We ran r²SCAN on Be2DyNi3 (#191) and found that its shear modulus is 84 GPa and its modulus of elasticity in tension is 212 GPa.

When nickel trialuminide (Pnma) is calculated with r²SCAN, with independent particles, the thin-film extinction coefficient (k) at λ = 193 nm is 2.39, the refractive index n of the film at 193 nm is 0.81 and the thickness for OD 3 at 193 nm is 48 nm.